Calculated properties

V4Co4Si3Ge in P-43m was studied in WC (remark: doubtful: it includes the strain energy of another functional's geometry), where its ΔE<sub>f</sub> equals -0.57 eV per atom.
Bi<sub>2</sub>Ca<sub>2</sub>SSr<sub>2</sub> in No. 139 was studied in r2SCAN, where its calculated E<sub>gap</sub> equals 1.12 eV.
Copper-site platinum in Cu<sub>4</sub>PdSb in No. 216 (site fraction 1/16) was studied in PBEsol, where its substitution energy E<sub>sub</sub> equals -0.13 eV.
Ru substituting for Ta in β-TaNO in P21/c (1 in 8) was studied in HSE06 (remark: doubtful), where its calculated widest DOS gap near the Fermi level E<sub>F</sub> equals 1.549 eV. When undoped TaNO (P21/c) is measured, the band gap is 2.5 eV (approximate value).
Within PBEsol, the (100) surface plane of Cu<sub>2</sub>MnS<sub>4</sub>Si in No. 121 (thickness t = 5.3 Å) is found to have an electron affinity χ of 4.26 eV.
Ca<sub>2</sub>Cl<sub>2</sub>S in No. 164 was studied in HSE06+D3, where its electron band mass equals 0.65 m₀.
Within r2SCAN+rVV10, nickel-site hafnium in Ni<sub>2</sub>O<sub>4</sub>Si in No. 227 (site fraction 1/8) is found to have a total magnetic moment per cell of 12 μB and a largest local magnetic moment (spin contribution) of 1.627 μB.
BiP in P2/m was studied in r2SCAN, where its a equals 4.460 Å, its lattice parameter b equals 3.983 Å and its cell parameter along the c axis equals 6.515 Å.